According to r2SCAN, wurtzite-structure AlN ((0001)-oriented film, ε = +1% (biaxial), monodomain) (remark: not checked against measurements) has a stiffness tensor element c11 of 388 GPa, a stiffness tensor element c12 of 123 GPa, a stiffness tensor element c13 of 104 GPa, a stiffness tensor element c33 of 355 GPa and a stiffness tensor element c44 of 127 GPa.
According to LDA, wurtzite AlN with Si on 6.25% of the cation sites and compensating vacancies on 2.08% of the cation sites ((0001) film at +3% biaxial strain, one quasi-random Al44Si3N48 cell, single domain) (remark: not checked against measurements) has a stiffness tensor element c11 of 333 GPa, a stiffness tensor element c12 of 99 GPa, a stiffness tensor element c13 of 106 GPa, a stiffness tensor element c33 of 265 GPa and a stiffness tensor element c44 of 123 GPa.
According to HSE06, polar orthorhombic (Pca21) Hf0.5Zr0.5O2 with Y on 3.12% of the cation sites and H on 1.56% of the anion sites (stress-free, one Zr16Hf15YO63H SQS, monodomain, 1 = long axis, 3 = polarization direction with fluorite as the nonpolar reference) (remark: not checked against measurements) has a stiffness tensor element c11 of 361 GPa, a stiffness tensor element c22 of 408 GPa, a stiffness tensor element c33 of 401 GPa, a stiffness tensor element c23 of 131 GPa, a stiffness tensor element c13 of 104 GPa and a stiffness tensor element c12 of 139 GPa.
According to LDA, wurtzite-type Al0.75Sc0.25N with lanthanum substituted on 4.17% of the cation sites (no applied stress, one SQS realization with cell contents Al34Sc12La2N48, uniformly poled (one domain)) (remark: not checked against measurements) has a stiffness tensor element c11 of 298 GPa, a stiffness tensor element c12 of 149 GPa, a stiffness tensor element c13 of 130 GPa, a stiffness tensor element c33 of 236 GPa and a stiffness tensor element c44 of 90 GPa.